DFT results

FeSi-type PdAl(110) surface, thickness t = 3.4 Å
functional: optB88-vdW
WF: 4.4 eV

Co2Ni [I41/amd], (001) surface, 15.5 Å film
functional: DFT-PBEsol
WF: 4.8 eV

RuCo4Ni3 [Pmm2], (110) surface, 10.1 Å film
functional: hybrid DFT (HSE06)
remark: doubtful
WF: 4.7 eV

VMo(110) surface [Pm3̄m], thickness t = 12.9 Å
functional: DFT (r2SCAN)
WF: 4.7 eV

BaAuSn [P63/mmc], (11-20) surface, 9.4 Å film
functional: hybrid DFT (HSE06)
WF: 3.5 eV

NbRuRhAl, film, in (110) orientation,, approx. thickness 8 Å, Ti instead of the outermost Al
functional: DFT (r2SCAN)
WF: 4.6 eV

Zr2CoSi2 [C2/m], (010) surface, 7.7 Å film
functional: DFT-PBEsol
WF: 4.2 eV

FePt₂(101) surface [I4/mmm], thickness t = 13.2 Å
functional: DFT (r2SCAN)
WF: 4.9 eV